Calculated properties

1. Pt₂Be (space group #225): r2SCAN meta-GGA net moment 0.00 μB/atom
2. ZrIn₃ (space group #139): r2SCAN meta-GGA net moment 0.00 μB/atom
3. Pd₃In (space group #59): DFT-LDA net moment 0.00 μB/atom
4. YBi₃O₄S₂ (space group #6): r2SCAN meta-GGA net moment 0.00 μB/atom
5. CsBiF4 (space group Cmc21): rev-vdW-DF2 net moment 0.00 μB/atom
6. CoSe2Cl2 (space group P2/m): HSE06+D3 net moment 0.05 μB/atom
7. Bi₃TeBr₇ (space group #164): HSE06+D3 net moment 0.00 μB/atom
8. Rb₄O(CN₂) (space group #12): r2SCAN+rVV10 net moment 0.00 μB/atom
9. Sr₆N₃HI₂ (space group #164): r2SCAN+rVV10 net moment 0.00 μB/atom
10. TlSnBrF₂ (space group #46): r2SCAN+rVV10 net moment 0.00 μB/atom
11. ordered Mg₀.₅Cd₀.₅SiAs₂ (space group #17): r2SCAN+rVV10 net moment 0.00 μB/atom
12. TiNb₂Ge (space group #131): r2SCAN meta-GGA net moment 0.19 μB/atom
13. MoPdPt (space group Imm2): r2SCAN meta-GGA net moment 0.00 μB/atom
14. Mg₄Pt₄Ga (space group #139): DFT (PBE) net moment 0.00 μB/atom
15. Al2SbAs (space group R3m): optB86b-vdW net moment 0.00 μB/atom
16. Nb₂VN₃ (space group #189): r2SCAN meta-GGA net moment 0.00 μB/atom
17. Au2InPb2Bi (space group P-4m2): r2SCAN meta-GGA net moment 0.00 μB/atom
18. KSr2Cl5 (space group I4/mcm): r2SCAN+rVV10 net moment 0.00 μB/atom
19. YPtSi (space group #62): r2SCAN meta-GGA net moment 0.00 μB/atom
20. Cr2Be3B (space group P63/mmc): DFT (PBEsol) net moment 0.00 μB/atom
21. thallium tellurite (space group #143): HSE06 hybrid DFT net moment 0.00 μB/atom
22. ZnGeClF₃ (space group #31): r2SCAN+D4 net moment 0.00 μB/atom
23. Hf₅O₇F₆ (space group #51): HSE06 hybrid DFT net moment 0.00 μB/atom
24. ScCuZnAl (space group #216): r2SCAN meta-GGA net moment 0.00 μB/atom
25. KHg(CO3)F (space group P-6): r2SCAN meta-GGA net moment 0.00 μB/atom
26. sodium diselenide (space group #194): r2SCAN+rVV10 net moment 0.00 μB/atom
27. Ti₃Fe₃CoAl (space group #25): r2SCAN meta-GGA (remark: the magnetic order is undecided) net moment 0.01 μB/atom
28. Na₃WN₃ (space group #9): r2SCAN meta-GGA net moment 0.00 μB/atom
29. Li₃H(OH)₂ (space group #11): r2SCAN+D4 net moment 0.00 μB/atom
30. Na₂AuPb (space group #216): r2SCAN meta-GGA net moment 0.00 μB/atom
31. orthorhombic silicon diselenide: r2SCAN+rVV10 net moment 0.00 μB/atom
32. NiCu₂Au (space group #123): r2SCAN meta-GGA (remark: the magnetic order is undecided) net moment 0.02 μB/atom